Ga2 Pd1 S4 [Imma]
functional: r2SCAN+rVV10
net magnetization: 0.00 μB per atom

MgSeO₃·H₂O [P1]
functional: r2SCAN+U
net magnetization: 0.00 μB per atom

Rh1 Sn2 Sr1 [Cmcm]
functional: PBE
net magnetization: 0.00 μB per atom

SnAsTe [P-3m1]
functional: r2SCAN+rVV10
net magnetization: 0.00 μB per atom

Cu1 Gd2 Si1 [Fm3̄m]
functional: PBE
net magnetization: 3.69 μB per atom

Li1 N2 V1 [I4̄2d]
functional: r²SCAN
net magnetization: 0.00 μB per atom

Ce1 Mg4 N4 [I4/m]
functional: PBE
net magnetization: 0.00 μB per atom

As1 Sb1 Th1 [P4/nmm]
functional: r2SCAN+rVV10
net magnetization: 0.00 μB per atom

Hg1 Mn3 Te4 [I4̄2m]
functional: r2SCAN+rVV10
net magnetization: 0.00 μB per atom

Co1 Ga1 Mn4 [Imm2]
functional: r²SCAN
remark: the magnetic order is undecided
net magnetization: 0.83 μB per atom

Au1 Rb2 Se4 Ta1 [Fddd]
functional: PBE
net magnetization: 0.00 μB per atom

ordered Mg₂.₅Cd₀.₅Bi₂ [P3m1]
functional: r²SCAN
net magnetization: 0.00 μB per atom

Br2 Cl4 La6 Sn3 [P3m1]
functional: r2SCAN+rVV10
net magnetization: 0.00 μB per atom

Li4Cd6Se5S3 [P-4m2]
functional: r²SCAN
net magnetization: 0.00 μB per atom

YAcF6 [Pmn21]
functional: r2SCAN+rVV10
net magnetization: 0.00 μB per atom

AtIBr [P-1]
functional: r2SCAN+rVV10
net magnetization: 0.00 μB per atom

At6 K2 Se1 [P4/mnc]
functional: r2SCAN+rVV10
net magnetization: 0.00 μB per atom

Ag3 F14 V2 [P1̄]
functional: r2SCAN+U
remark: the magnetic order is undecided
net magnetization: 0.05 μB per atom

As1 Pd1 Yb1 [P6₃/mmc]
functional: PBE
net magnetization: 0.09 μB per atom

B2 K3 O12 Ta3 [P6̄2m]
functional: PBE
net magnetization: 0.00 μB per atom

Bi2 I1 Lu1 O4 [P4/mmm]
functional: PBE
net magnetization: 0.00 μB per atom

Gd1 Mg6 Rh3 [P6/mmm]
functional: r²SCAN
net magnetization: 0.00 μB per atom

C1 F1 O3 Rb3 [R3̄c]
functional: PBE
net magnetization: 0.00 μB per atom

Cs1 I6 In2 Rb1 [Fm3̄m]
functional: r2SCAN+rVV10
net magnetization: 0.00 μB per atom